Computed values

[DFT (r2SCAN)] (100) Ga5N2P2As surface (Imm2, orthorhombic), 5.5 Å thin film: electron affinity = 4.51 eV
[DFT (r2SCAN)] (001) BiF2Cl surface (Cmcm, orthorhombic), 7.2 Å thin film: electron affinity = 4.41 eV
[mTASK] (100) ordered AlP0.5As0.5 surface (Pca21, orthorhombic), 13.6 Å thin film: electron affinity = 3.43 eV
[hybrid DFT (HSE06)] (10-10) Al3AsSb2 surface (P63mc, hexagonal), 7.3 Å thin film: electron affinity = 3.76 eV
[r²SCAN+D3(BJ)] ordered Hf0.8Zr0.2Se2 (C2/m, monoclinic), free-standing 2D crystal, 1 monolayer: electron affinity = 4.97 eV
[HISS] (11-20) KTlO2 surface (R-3m, rhombohedral), 8.6 Å thin film: electron affinity = 2.62 eV
[DFT (r2SCAN)] (110) Li2O surface (P42/mnm, tetragonal), 12.1 Å thin film: electron affinity = 0.77 eV
[hybrid DFT (HSE06)] (10-10) Cd3S2Se surface (P63mc, hexagonal), 10.9 Å thin film: electron affinity = 4.12 eV
[DFT (r2SCAN)] WTe2, tellurium-site selenium (Se_Te) in a sheet, doped with 4.17% selenium: electron affinity = 3.75 eV
[r²SCAN+D3(BJ)] VCl3 (C2/m, monoclinic), free-standing 2D crystal, 2L (remark: doubtful: this method may have relaxed the cell to another structure than the given one): electron affinity = 6.08 eV
[HISS+SOC] (11-20) ordered In0.25Ga0.75P0.75Sb0.25 surface (P3m1, trigonal), 10.1 Å thin film: electron affinity = 3.66 eV
[DFT (r2SCAN)] (110) ScCrO4 surface (I41/amd, tetragonal), 4.8 Å thin film: electron affinity = 5.39 eV